DFT results

Within PET-MAD-S 1.6 (machine-learned potential), the (11-20) facet of hexagonal ordered CaCuP$_{0.5}$As$_{0.5}$ [P-6m2] (6.1 Å film) is found to have a surface energy of 1.22 J/m².

Within GGA-PBEsol, the (100) facet of tetragonal Ga$_{2}$AlNP$_{2}$ [I-4m2] (7.3 Å film) is found to have a surface energy of 0.85 J/m².